crystal & system & theory & remark & minimum incident H ion energy to transfer the threshold displacement energy (any surviving defect) [eV] & minimum incident He ion energy to transfer the threshold displacement energy (any surviving defect) [eV] & minimum incident B ion energy to transfer the threshold displacement energy (any surviving defect) [eV] & minimum incident F ion energy to transfer the threshold displacement energy (any surviving defect) [eV] & minimum incident Ar ion energy to transfer the threshold displacement energy (any surviving defect) [eV] & minimum incident As ion energy to transfer the threshold displacement energy (any surviving defect) [eV] \\
\hline
ZnGaInO$_{4}$ & primary O recoil, layered Ga/Zn-ordered phase, axes b < a < c, first shell 1 Ga and 3 In, N = 182, 0 K, initial velocity along [-0.05 1 0.05], 39° from the nearest neighbour bond, O atom 3.3 Å along the track at 0.5 Å impact parameter & r2SCAN molecular dynamics & this method missed its lab check in oxides; may be off, as a trajectory didn't conserve energy well; may depend on the k-points and the cell's size; from the kinematics of one head-on collision with a free atom & 67.3 & 23.4 & 15.6 & 15.1 & 18.4 & 25.9 \\
WSe$_{2}$ & primary Se recoil, 2H phase, CN = 3 (W), 150-atom supercell, T = 0 K, r2SCAN+rVV10 lattice parameters, v₀ ∥ [-0.11 -0.89 1 -0.55], 104° from a bond axis, miss distance 1.2 Å to the Se atom 4.9 Å ahead & r2SCAN molecular dynamics & not checked against measurements; may be off, as a trajectory didn't conserve energy well; from the kinematics of one head-on collision with a free atom & 229 & 62.1 & 26.9 & 18.2 & 12.8 & 11.4 \\